Formula & Case & Theory & Remark & Initial-state O 1s core-level binding energy shift relative to the O average in the defect-free film [eV] & ΔE$_{B}$(O 1s, initial state) with respect to the same site in the defect-free cell [eV] \\
\hline
amorphous Ga-Zn-O with Ga:Zn = 1:1 & O atom (bonded to 4 Zn; 3.04 Å from the defect) at an O vacancy (charge +2; the missing O was bonded to 2 Ga and 1 Zn; nearest metals Zn at 2.7 Å, Ga at 2.7 Å, Ga at 3.1 Å, Zn at 3.7 Å and Ga at 3.8 Å) & r²SCAN & not checked against measurements; a learned potential made the glass; without the cell's charged background, about 0.2 eV higher per unit of positive charge; with the core hole its sign may differ & -0.19 & 0.00 \\
a-InGaZnO (In:Ga:Zn = 3:2:1) & O atom (bonded to 3 In and 1 Zn; 3.59 Å from the defect) at interstitial H (charge +1; as a hydroxyl; nearest metals Zn at 2.4 Å, Ga at 2.5 Å, In at 2.6 Å, In at 2.9 Å and Ga at 3.0 Å) & r²SCAN & not checked against measurements; a learned potential made the glass; without the cell's charged background, about 0.2 eV higher per unit of positive charge; with the core hole its sign may differ & 0.17 & 0.22 \\